crystal & symmetry & system & theory & remark & result \\
\hline
tetragonal SrTiO₃ & - & substitutional Co on the Ti site, charge +1, spin 1, about C1 symmetry, nucleus: O with 1 Co at 1.75 Å, 1 Ti at 2.27 Å and 4 Sr at 2.66 to 2.83 Å, 1.75 Å from the atom with the most spin & hybrid DFT (HSE06) & a lower, rearranged state exists; some of the distortion may be the host's own & isotropic part of the ¹⁷O hyperfine tensor -14.8 MHz; ¹⁷O dipolar hyperfine coupling T (A∥ = a_iso + 2T) 14.8 MHz; e²qQ/h for ¹⁷O -5.32 MHz; quadrupole asymmetry parameter 0.05; N↑ − N↓ in the atom's Voronoi cell 0.276 electrons; spin-up minus spin-down s occupation in the atom's PAW sphere 0.005 electrons \\
baddeleyite (ZrO₂) & - & substitutional Tc on the Zr site, charge +1, spin 1, about C1 symmetry, nucleus: O with 1 Tc at 2.00 Å and 2 Zr at 2.10 to 2.11 Å, 2.0 Å from the atom with the most spin & hybrid DFT (HSE06) & - & isotropic part of the ¹⁷O hyperfine tensor -2.46 MHz; ¹⁷O dipolar hyperfine coupling T (A∥ = a_iso + 2T) -2.88 MHz; e²qQ/h for ¹⁷O -4.15 MHz; quadrupole asymmetry parameter 0.40; N↑ − N↓ in the atom's Voronoi cell 0.035 electrons; spin-up minus spin-down s occupation in the atom's PAW sphere 0.001 electrons \\
ZnO & - & substitutional Pd on the Zn site, charge -1, spin 1/2, about Cs symmetry, nucleus: O with 3 Zn at 1.90 to 1.91 Å, 2.61 Å from the atom with the most spin & r2SCAN on HSE06 geometries & in a test radical the isotropic part was over 25% off the all-electron value & isotropic part of the ¹⁷O hyperfine tensor -0.56 MHz; ¹⁷O dipolar hyperfine coupling T (A∥ = a_iso + 2T) -1.60 MHz \\
low quartz (SiO₂) & - & substitutional Os on the Si site, charge +2, spin 1, about C2 symmetry, nucleus: O with 2 Si at 1.58 to 1.62 Å, 3.95 Å from the atom with the most spin, mean of 2 alike & PBEsol on HSE06 geometries & the ground state is unsure & isotropic part of the ¹⁷O hyperfine tensor -0.28 MHz; ¹⁷O dipolar hyperfine coupling T (A∥ = a_iso + 2T) -0.75 MHz; e²qQ/h for ¹⁷O -5.18 MHz; N↑ − N↓ in the atom's Voronoi cell 0.008 electrons \\
MgO & - & substitutional N on the O site neighboring interstitial H, charge +1, spin 1/2, about Cs symmetry, nucleus: O with 6 Mg at 2.05 to 2.12 Å, 2.99 Å from the atom with the most spin, mean of 2 alike & hybrid DFT (HSE06) & - & isotropic part of the ¹⁷O hyperfine tensor -0.19 MHz; ¹⁷O dipolar hyperfine coupling T (A∥ = a_iso + 2T) -2.01 MHz; e²qQ/h for ¹⁷O -0.26 MHz; quadrupole asymmetry parameter 0.50; N↑ − N↓ in the atom's Voronoi cell 0.009 electrons; PAW-sphere p spin population of the atom 0.009 electrons \\
hexagonal La₂O₃ & P3̄m1 & substitutional Ge on the La site neighboring substitutional Ge on the La site, charge +1, spin 1/2, about C1 symmetry, nucleus: O with 1 Ge at 1.80 Å and 3 La at 2.52 to 2.72 Å, 1.8 Å from the atom with the most spin, mean of 2 alike & DD-PBE0 on HSE06 geometries & this charge is never the stable one & isotropic part of the ¹⁷O hyperfine tensor -40.3 MHz; ¹⁷O dipolar hyperfine coupling T (A∥ = a_iso + 2T) -16.7 MHz; e²qQ/h for ¹⁷O -5.17 MHz; N↑ − N↓ in the atom's Voronoi cell 0.097 electrons \\
bixbyite In₂O₃ & - & substitutional Tc on the In site, charge +3, spin 1/2, on the In site with 6 O at a mean 2.19 Å, about C2 symmetry, nucleus: O with 1 Tc at 1.85 Å and 3 In at 2.34 to 2.42 Å, 1.85 Å from the atom with the most spin, mean of 2 alike & hybrid DFT (HSE06) & - & isotropic part of the ¹⁷O hyperfine tensor -6.05 MHz; ¹⁷O dipolar hyperfine coupling T (A∥ = a_iso + 2T) -14.8 MHz; e²qQ/h for ¹⁷O 3.61 MHz; quadrupole asymmetry parameter 0.48; N↑ − N↓ in the atom's Voronoi cell 0.083 electrons; spin-up minus spin-down s occupation in the atom's PAW sphere 0.001 electrons \\
α-Al2O3 & R-3c & Ge on Al's site next to Mg on Al's site, charge +1, spin 1/2, about C1 symmetry, nucleus: O with 4 Al at 1.86 to 1.97 Å, 2.45 Å from the atom with the most spin & hybrid DFT (HSE06) & HSE06, which gave the structure, may spread the hole too far & isotropic part of the ¹⁷O hyperfine tensor -9.13 MHz; ¹⁷O dipolar hyperfine coupling T (A∥ = a_iso + 2T) -13.7 MHz; e²qQ/h for ¹⁷O 2.58 MHz; quadrupole asymmetry parameter 0.53; N↑ − N↓ in the atom's Voronoi cell 0.076 electrons; spin-up minus spin-down s occupation in the atom's PAW sphere 0.002 electrons \\